Calculated properties

With r2SCAN+rVV10, we obtain for rock-salt strontium sulfide (210) (top layer SrS, then SrS) a calculated forbidden gap width at the crystal surface of 2.85 eV. With DFT-r2SCAN, we obtain for orthorhombic Al1 O6 Y3 (010) (space group Cmc2_1, orthorhombic) (top layer 2 O, then O) a calculated forbidden gap width at the crystal surface of 3.53 eV.